{"compound": "BaCu2(TeO3)2Cl2", "space_group": "P21, no. 4", "method": "r2SCAN and HSE06", "largest longitudinal e [C/m²]": 0.14, "largest longitudinal d [pC/N]": 2.8, "largest shear d [pC/N]": 6.8, "size of hydrostatic d [pC/N]": 2.0, "largest longitudinal g [mV m/N]": 33.9, "largest thickness coupling k2 [%]": 0.3}
{"compound": "BaAgPdF6", "space_group": "P1", "method": "r2SCAN and HSE06", "largest longitudinal e [C/m²]": 0.28, "largest longitudinal d [pC/N]": 5.5, "largest shear d [pC/N]": 11.4, "size of hydrostatic d [pC/N]": 3.5, "largest longitudinal g [mV m/N]": 68.3, "largest thickness coupling k2 [%]": 1.0}
{"compound": "CaSc2ZrO6", "space_group": "R3, no. 146", "method": "r²SCAN", "largest longitudinal e [C/m²]": 0.86, "largest longitudinal d [pC/N]": 4.5, "largest shear d [pC/N]": 5.1, "size of hydrostatic d [pC/N]": 3.2, "largest longitudinal g [mV m/N]": 28.0, "largest thickness coupling k2 [%]": 2.1}
{"compound": "LaP2", "space_group": "Cc", "method": "r²SCAN", "largest longitudinal e [C/m²]": 0.20, "largest longitudinal d [pC/N]": 2.4, "largest shear d [pC/N]": 4.9, "size of hydrostatic d [pC/N]": 0.5, "largest longitudinal g [mV m/N]": 11.8, "largest thickness coupling k2 [%]": 0.2}